A Ti-on-La substitution (Ti_{La}) in LaVO4 [P2_1/c] (substitution level 1/4) was studied in PBEsol+SOC, where its total spin magnetic moment of the cell equals 0.990 Bohr magnetons, its largest atomic spin magnetic moment equals 0.396 Bohr magnetons and its maximum absolute site-resolved orbital moment m_orb equals 0.013 Bohr magnetons.
A Ni-on-Li substitution (Ni_{Li}) (site 2 of 2) in Li3AlGa2O6 [C2/m] (substitution level 1/12) was studied in r2SCAN meta-GGA, where its total spin magnetic moment of the cell equals 1 Bohr magnetons and its largest atomic spin magnetic moment equals 0.938 Bohr magnetons.